Calculated properties

Q: What does r²SCAN+rVV10 give for Pb3SnO (space group Pm-3m) (remark: doubtful: it includes the strain energy of another functional's geometry)?
A: The formation energy from the elements is -0.35 eV/atom.

Q: What does r²SCAN give for RuPS (space group P21/c)?
A: The formation energy from the elements is -0.69 eV/atom.